Computed values

| Compound | Space group | Case | Theory | Remark | Result |
|---|---|---|---|---|---|
| Fe adatom on free-standing 1L 1H-MoTe2 with one top-face Te atom exchanged for O | - | - | r2SCAN+rVV10 | this method missed its lab check | binding strength at the deepest site, measured from the isolated atom (positive if bound) 2.71 eV; energy of the transition state for crossing the sheet, with the free atom as zero -1.40 eV; ΔE at the most stable site vs. bulk Fe 2.18 eV; ΔETS for passing through the sheet (ref. bulk Fe) 3.48 eV; most favourable site energy, adatom on the perfect sheet taken as zero -1.17 eV; relative energy of the pass-through transition state (zero: adatom on pristine sheet) 0.14 eV |
| copper | Fm-3m, no. 225 | W_Cu + H_i defect complex, separated by 1.81 Å, 3 host atoms adjacent to both, 3 Cu around H, 108-site supercell | PBEsol on rescaled r2SCAN geometries | not checked against measurements; may not be converged with the k-mesh | binding energy (positive for attraction) -0.083 eV |
| one Ta atom on free-standing monolayer 1H-MoS2 with two S vacancies, one in each face and as close as they can be | - | - | r2SCAN+rVV10 | this method missed its lab check | binding strength at the deepest site, measured from the isolated atom (positive if bound) 6.48 eV; energy of the transition state for crossing the sheet, with the free atom as zero -2.89 eV; ΔE at the most stable site vs. bulk Ta 1.83 eV; ΔETS for passing through the sheet (ref. bulk Ta) 5.41 eV; most favourable site energy, adatom on the perfect sheet taken as zero -3.36 eV; relative energy of the pass-through transition state (zero: adatom on pristine sheet) 0.23 eV |
| single W atom on freestanding pristine monolayer PtS2 in the 1T phase | - | - | RPBE on r2SCAN+rVV10 geometries | the same calculation in r2SCAN+rVV10 missed its lab check; may not be converged | binding strength at the deepest site, measured from the isolated atom (positive if bound) 5.44 eV; energy of the transition state for crossing the sheet, with the free atom as zero -3.46 eV |
| single Cu atom on freestanding 1H-phase NbS2 monolayer with two S vacancies on opposite faces at nearest sites | - | - | RPBE on rev-vdW-DF2 geometries | the same calculation in r2SCAN+rVV10 missed its lab check | binding strength at the deepest site, measured from the isolated atom (positive if bound) 2.91 eV; energy of the transition state for crossing the sheet, with the free atom as zero -1.43 eV; most favourable site energy, adatom on the perfect sheet taken as zero -0.24 eV; relative energy of the pass-through transition state (zero: adatom on pristine sheet) 1.24 eV |
| one Li atom on free-standing monolayer 1H-MoS2 with two neighbouring empty S columns | - | - | rev-vdW-DF2 on r2SCAN+rVV10 geometries | the same calculation in r2SCAN+rVV10 missed its lab check | binding strength at the deepest site, measured from the isolated atom (positive if bound) 2.79 eV; energy of the transition state for crossing the sheet, with the free atom as zero -0.26 eV; most favourable site energy, adatom on the perfect sheet taken as zero -1.06 eV; relative energy of the pass-through transition state (zero: adatom on pristine sheet) 1.46 eV |
| one Cd atom on free-standing pristine monolayer 1T-SnS2 | - | - | r2SCAN+rVV10 | this method missed its lab check | binding strength at the deepest site, measured from the isolated atom (positive if bound) 1.35 eV; energy of the transition state for crossing the sheet, with the free atom as zero 2.03 eV; ΔE at the most stable site vs. bulk Cd -0.02 eV; ΔETS for passing through the sheet (ref. bulk Cd) 3.36 eV |
| one Hf atom on free-standing monolayer 1H-WS2 with two neighbouring S vacancies in the upper face | - | - | HSE06+rVV10 on r2SCAN+rVV10 geometries | the same calculation in r2SCAN+rVV10 missed its lab check | binding strength at the deepest site, measured from the isolated atom (positive if bound) 6.73 eV; energy of the transition state for crossing the sheet, with the free atom as zero -2.04 eV; most favourable site energy, adatom on the perfect sheet taken as zero -4.74 eV; relative energy of the pass-through transition state (zero: adatom on pristine sheet) -0.05 eV |